At the RPBE ΔSCF on r²SCAN+rVV10 geometries level, a Cl atom (bonded to 3 Cu of the surface; one of 2 alike) of the adsorbed product of the step SiH2Cl* → SiH2* + Cl* (earlier: SiH2Cl2 dissociates at its bond to Cl) on bare Cu(111) (coverage 1.14 per nm²) (remark: not checked against measurements; the product may have lower forms) shows a ΔBE(Cl 2p3/2) vs. Cl bonded to Si in SiH2Cl2(g) (adsorbate-free surface work function Φ added) of -3.47 eV.
According to DD-PBE0 on HSE06 geometries, Ru_Ti in rutile TiO2 (charge 0, spin 1, about D2h symmetry, nucleus: O with 1 Ru at 1.95 Å and 2 Ti at 1.99 Å, 1.95 Å from the atom with the most spin, mean of 2 alike) has an isotropic ¹⁷O hyperfine constant A_iso of -0.34 MHz, an anisotropic ¹⁷O hyperfine coupling constant b (A∥ = a + 2b) of 4.47 MHz, a quadrupolar coupling constant χ of oxygen-17 of -3.37 MHz and a Voronoi spin population of the atom of 0.112 electrons.
At the harmonic transition-state theory on r²SCAN+rVV10//rev-vdW-DF2 level, the reaction SiH3N(C(CH3)(NCH3))(CH3)* → SiH2N(C(CH3)(NCH3))(CH3)* + H* on Sc/Si-terminated ScSi(010) (axes c < a < b) (remark: the same calculation in rev-vdW-DF2 missed its lab check on barriers; it probably has a faster way to split) shows a log₁₀ of the forward rate constant kf (s⁻¹) at 200 °C of 10.0, a log₁₀ of the forward rate constant kf (s⁻¹) at 300 °C of 10.6, a log₁₀ of the forward rate constant kf (s⁻¹) at 400 °C of 11.1, a log10 of the reverse reaction rate per site in s⁻¹ at unit coverages and 300 °C of 8.1 and a base-10 logarithm of the reactive sticking coefficient at 300 °C of 0.0.
According to PBEsol on r²SCAN geometries, an extra Rh atom in hydrogenated amorphous carbon (a-C:H) with 36% H (mean over cells' lowest sites) (remark: not checked against measurements; the glass is a bond-switching model; charge or spin leaves the guest in some cells; inside a band) has a (+1/0) CTL above the VBM of -0.02 eV.
According to PBEsol, scandium-doped Hf0.5Zr0.5O2, monoclinic P21/c polymorph, 12.5% cation-site substitution, 3.12% of O sites vacant as compensation (epitaxial constraint: polar phase (111), biaxial strain +2%, orientation of lowest energy for this phase, 1 SQS, Hf14Zr14Sc4O62) (remark: not checked against measurements; the polar phase is strongly distorted) has a film energy relative to the polar orthorhombic phase (Pca2_1) film of 0.4 meV per formula unit.
According to DD-PBE0 on HSE06 geometries, a Zn_Ga-Zn_Ga pair in zincblende GaP (charge -1, spin 1/2, about C2v symmetry, nucleus: P with 2 Ga at 2.32 Å and 2 Zn at 2.39 Å, with the most spin) (remark: probably depends on the cell's size) has a Voronoi spin population of the atom of 0.186 electrons.
At the r2SCAN level, an O atom (bonded to 1 Ga and 2 Zn; 2.90 Å from the defect) at interstitial H (charge -1; as a hydroxyl; nearest metals Ga at 2.3 Å, Zn at 2.6 Å, Ga at 2.6 Å, In at 2.8 Å and In at 2.8 Å) in amorphous indium gallium zinc oxide with an atomic ratio of In:Ga:Zn = 2:1:3 (remark: such values missed their lab check; a learned potential made the glass; metals trap two of the electrons, and in HSE06 such forms are almost never as stable as charge +1; includes a lasting rearrangement of the glass) shows a ¹⁷O C_Q of 3.56 MHz and a quadrupole asymmetry parameter η of 0.74.
According to HSE06, Tc on Hf's site in baddeleyite-type HfO2 (charge -1, spin 1, about C1 symmetry, nucleus: O with 2 Hf at 2.03 to 2.10 Å and 1 Tc at 2.09 Å, 2.09 Å from the atom with the most spin) has a net p-electron spin within the atom's projector augmented-wave sphere of 0.012 electrons.
According to TASK, O interstitial near the amorphous HfO2/amorphous In2O3 interface (located 2.9 Å inside the amorphous In2O3 layer from interface 2, coordinated by 1 Hf + 2 In at charge +1 and by 4 In at charge -2) (remark: one site in one model; a metastable level in HSE06; the glass itself may hold the carrier; not converged with the cell's size; its depth differs with its charge; the same calculation in HSE06 missed its lab check) has a trap energy ET − EV for the -1/-2 transition, with respect to the a-In2O3 valence band of 0.84 eV.
At the r²SCAN on HSE06 geometries level, Mn on Ga's site next to Si on Ga's site in wurtzite GaN (space group P63mc) (charge +1, spin 2, about Cs symmetry, nucleus: N with 1 Mn at 1.94 Å and 3 Ga at 1.95 to 1.98 Å, 1.94 Å from the atom with the most spin) shows a ¹⁴N quadrupole coupling constant e²qQ/h of 0.74 MHz and a Voronoi spin population of the atom of -0.022 electrons.
According to rev-vdW-DF2, the reaction Al(CH3)2Cl* → Al(CH3)2* + Cl* on Al/Rh-terminated RhAl(110) precovered with 15.8 Rh per nm² (1.01 nm² cell) has a length of the breaking Al-Cl bond in the transition state of 2.61 angstrom, a magnitude of the TS imaginary frequency with the slab atoms held fixed of 81 cm-1, a net atomic Bader charges summed over the adsorbate in the transition state of 0.60 e and a ZPE correction to the forward barrier of 0.00 eV.
According to r²SCAN on HSE06 geometries, Ir_Al in wurtzite AlN (space group No. 186) (charge 0, spin 1, about C3v symmetry, nucleus: Al with 4 N at 1.88 to 1.91 Å, 2.96 Å from the atom with the most spin, mean of 3 alike) (remark: the isotropic part lacks core polarization) has an isotropic hyperfine parameter a for ²⁷Al of -2.58 MHz and a ²⁷Al anisotropic hyperfine constant b (A∥ = a + 2b) of 0.61 MHz.
According to TASK on r²SCAN geometries, ZnTe (F-43m) with Na on 1.56% of the Zn sites (2.8×10²⁰ cm⁻³) (periodic array of neutral dopants, at the undoped r2SCAN+rVV10 lattice, no spin-orbit coupling) (remark: the same calculation in HSE06 missed its lab check) has a calculated doping-induced change in the separation of the host-like conduction and valence band edges of -0.019 eV.
According to LAK on r²SCAN geometries, amorphous indium gallium zinc oxide with an atomic ratio of In:Ga:Zn = 1:4:1 (defects: none) (remark: such values missed their lab check; a learned potential made the glass) has an average magnitude of the ¹⁷O quadrupole coupling constant C_Q (mean of 8 melt-quenched structures) of 4.28 MHz, an average magnitude of the ¹⁷O quadrupole coupling constant C_Q, lowest of 8 melt-quenched structures of 4.04 MHz, a mean absolute ¹⁷O quadrupolar coupling constant C_Q (maximum of 8 quenched samples) of 4.54 MHz, a 1σ sample-to-sample spread in the mean absolute ¹⁷O quadrupolar coupling constant C_Q across 8 quenched samples of 0.16 MHz, a mean size of the quadrupole coupling C_Q of ⁶⁷Zn, mean over 8 quenched samples of 23.5 MHz and a minimum mean magnitude of the ⁶⁷Zn nuclear quadrupole coupling constant C_Q over 8 quenched samples of 18.8 MHz.
At the PBEsol level, atomic sulfur adsorbed on the (0001) surface of Ru (space group No. 194) (unreconstructed vicinal (01-19), alternating A and B steps, mean terrace width 10.5 Å, S at the A step (close-packed, square microfacet), one per 8.1 Å of step, bonded to 2 step-foot, 2 step-edge and 1 terrace Ru) (remark: converged only to about 0.04 eV) shows a ΔΦ relative to the clean surface of 0.03 eV.
According to PBEsol, the band of the Si-O stretch of OH bonded to Si (mixed with the motion of the slab's own bonds; the lower in wavenumber of 2 such; 2 modes per cell) at the reacting site after the step O-H* + Si(nPr)(OMe)3 → O-Si(nPr)(OMe)2* + MeOH on OH-terminated α-cristobalite SiO2(101) with 4.9 single Si-OH groups per nm² (simulation cell of 1.6 nm²) (remark: such values missed their lab check in r2SCAN+rVV10; the product may have lower forms) has an intensity-weighted centroid of the harmonic frequencies of 893 cm-1.
At the r²SCAN on r²SCAN+rVV10 geometries level, a C atom (in CH3In; bonded to 3 H and In) of reacted InMe3 (split into CH3In (on N) and 2 × CH3 (on Si)) on clean (10-10) surface of β-Si3N4 (θ = 0.76 nm⁻²) (remark: other products may be lower) shows a Bader charge on C in the ground state of -0.38 e, a Bader charge on core-ionised C, counting the hole's positive charge of -1.22 e and a core-hole-induced increase in the adsorbate's Bader electron count (overestimates CT) of 0.34.
According to RPBE, diffusion of the pair of substitutional S and a vacancy on Si sites along the coincidence interface of tetragonal MoSi2(110) with Si-terminated 3C-SiC(111) (near-coincidence 4:9 cell, rotated through 0.1°, SiC layer under -2% and -2.3% in-plane strain) (remark: the same calculation in r2SCAN missed its lab check; an idealized interface) has an E_seg relative to the same defect in bulk MoSi2 (negative = bound) of -1.80 eV.
At the PW6B95-D3(BJ)//ωB97X-D3(BJ) level, the gas-phase abstraction reaction of O atoms with Nb(CH3)3Cl2 to give Nb(CH2)(CH3)2Cl2 and OH (remark: the same calculation in ωB97M-V missed its lab check on activation energies) shows an enthalpy barrier at 298 K with respect to the free reactants on the triplet potential energy surface of 4.7 kJ mol⁻¹.
At the r2SCAN level, O interstitial near the amorphous Al2O3/amorphous SiO2 interface (depth of 5.5 Å in amorphous Al2O3 from interface 2, 1 O neighbor(s) in charge state +2, 2 Al neighbor(s) in charge state -2, EF = E_VBM of a-Al2O3, referenced to molecular O2) (remark: one site in one model; includes a wider rearrangement of the stack; not converged with the cell's size; not checked against measurements) shows a formation energy, charge state +1 of -0.69 eV and a formation energy, charge state 0 of 0.05 eV.
According to r²SCAN-D4//ωB97X-D3(BJ), the gas-phase dissociative ionization e⁻ + NbPhF4 → NbF4 + Ph⁺ + 2 e⁻ (remark: not checked against measurements) has a 0 K thermochemical threshold energy of 11.04 eV.
At the r²SCAN ΔSCF level, a Mg_Ga-In_Ga pair in beta-Ga2O3 (charge -1, on the Ga site with 6 O at 1.94 to 2.07 Å, atom: O with 2 Ga at 1.84 to 2.01 Å, 1 Mg at 2.07 Å and 1 In at 2.17 Å, 2.1 Å from the defect) (remark: such values missed their lab check) shows an O 1s XPS chemical shift vs. the equivalent site in the defect-free crystal of -0.71 eV, an O 1s XPS chemical shift vs. the mean of all oxygen sites in the defect-free crystal of -0.61 eV, an O 1s BE shift due to initial-state effects, relative to the same lattice site in the pristine bulk of -0.87 eV and a ΔEB(O 1s) due to final-state effects (vs. the same site in the pristine host) of 0.16 eV.
At the HSE06 on r²SCAN geometries level, Ge-doped cubic BN (F-43m) with 6.25% of the B sites substituted (5.3×10²¹ cm⁻³) (without spin-orbit coupling, periodic arrangement of neutral dopant atoms, undoped bulk r2SCAN cell dimensions) (remark: not checked against measurements) shows a free-electron density normalized to the dopant density (n/N_dop) of 1 and a calculated band gap of the pristine host of 5.787 eV.
According to ωB97M-V//ωB97X-D3(BJ), gas-phase loss of an Cl atom from LaCl3(thf), giving LaCl2(thf) (thf: tetrahydrofuran) (remark: not checked against measurements) has a bond dissociation energy D_0 of 5.70 eV.
At the LC-ωPBE-D3(BJ)/SMD//B3LYP-D4 level, HF-mediated Hf–O bond scission in the HfO2 model cluster Hf(OH)3-OHf(OH)3 in water (1 more explicit water molecule(s), etchant 1 M, mechanism in which the metal first takes up the new group) (remark: this method missed its lab check; includes the metal's uptake of water; the metal may hold too few waters; forms with a further bridge, which can be much lower, were left out) shows a free energy of the pre-reaction complex with respect to the isolated reactants at 25 °C of -22.4 kJ mol⁻¹, a Gibbs free energy of the first transition state (Hf-F bond formation and H transfer) relative to the separated reactants at 25 °C of -7.3 kJ mol⁻¹, a Gibbs free energy of the first intermediate (bond intact, new non-water ligand on the metal) relative to the separated reactants at 25 °C of -84.5 kJ mol⁻¹, a ΔG of TS2 vs. separated reactants (H transfer, 25 °C) of -42.6 kJ mol⁻¹, a ΔG(separated reactants → Int2) at 25 °C, with the bond still intact and a new ligand other than water on the metal of -85.7 kJ mol⁻¹ and a ΔG(TS3, Hf–O cleavage) vs. separated reactants at 25 °C of -18.9 kJ mol⁻¹.
According to LAK on r²SCAN geometries, an In atom (bonded to 5 O; 3.30 Å from the defect) at an O vacancy (charge 0; the missing O was bonded to 1 In, 1 Ga and 1 Zn; nearest metals Ga at 1.6 Å, In at 1.6 Å, Zn at 2.0 Å, In at 3.3 Å and Zn at 3.4 Å) in amorphous indium gallium zinc oxide with an atomic ratio of In:Ga:Zn = 2:1:2 (remark: such values missed their lab check, which had only other elements; a learned potential made the glass) has a quadrupole coupling constant C_Q of ¹¹⁵In of -205 MHz.
According to ωB97M-V//ωB97X-D3(BJ), the gas-phase proton-transfer reaction SiHCl2CH3 + HCl → SiHCl3 + CH4 has an Eckart-barrier tunneling enhancement factor at the highest saddle point at 100 °C of 1.3, an Eckart-barrier tunneling enhancement factor at the highest saddle point at 200 °C of 1.1, an Eckart-barrier tunneling enhancement factor at the highest saddle point at 300 °C of 1.1 and an Eckart-barrier tunneling enhancement factor at the highest saddle point at 400 °C of 1.1.
At the rev-vdW-DF2 level, an ordered monolayer of the amine C8H19N (R-NH2 → RNH2*, R = octyl) on unmodified rhenium (0001) (5.08 molecules/nm², 1 per cell) (remark: not checked against measurements) shows a ΔE_rxn per molecule (vs uncoated surface + gas, negative if favourable) of -1.50 eV, a ΔE_rxn per unit area (vs uncoated surface + gas, negative if exothermic) of -7.6 eV/nm² and a bare-substrate work function of 5.26 eV.
At the r²SCAN+rVV10 level, the reaction H(g) + Cl* → HCl(g) (abstraction by a radical) at a surface Si atom on otherwise H-covered 2×1 surface of 3C-SiC(001) (H on an adjacent Si, 1.52 nm² surface cell) shows a ZPE contribution to the surface reaction barrier Ea, referenced to the adsorbed reactant of 0.02 eV, a ZPE correction to the transition state energy, referenced to the separated reactants of 0.03 eV, a ZPE shift of the initial-state adsorption energy (before reaction) of 0.02 eV and a ΔZPE of reaction (separated reactants → separated products) of 0.13 eV.
According to rev-vdW-DF2, solid Sr(C2H12B2N)2(dme) (C2H12B2N has SMILES [BH3-][N+]([BH3-])(C)C) (molecular solid, P-1, 4 f.u. per primitive cell, assumed isostructural with the calcium analogue) has an average Sr–O bond length of 2.554 angstrom, an average Sr–B bond length of 2.915 angstrom, a closest intermolecular B···H contact of 2.67 angstrom, a minimum intermolecular H–H distance of 2.13 angstrom and a closest intermolecular C···B contact of 3.43 angstrom.
At the r²SCAN+rVV10 level, the band of the skeletal bend at CH bonded to two C and Rh (mixed with the antisymmetric Rh-C stretch of CH bonded to two C and Rh; Rh-C stretch of CH bonded to two C and Rh; the 3rd highest in wavenumber of 3 such; one mode per cell) at the reacting site after the step RuCp2 → Ru(C5H5)* + C5H5* on Rh(111) (clean) (simulation cell of 1.0 nm²) (remark: the product may have lower forms) shows a portion of the band attributable to the stated motion of 35 %.
At the r²SCAN+rVV10 level, initially bare Ir(100), after adsorbing 20.4 Cl per nm² (1.18 nm² cell) (remark: a rebuilt layer, which a real surface needn't reach; from a provisional projection; r2SCAN+rVV10's magnetism here may be an artefact) shows a mean ICOHP in the starting surface of the iridium–iridium back bonds that remain intact, surface Ir subsequently bonded to 1 added Cl of -1.60 eV and a final-state average ICOHP of the unbroken back bonds to Ir of surface Ir atoms having 1 added Cl neighbours of -1.72 eV.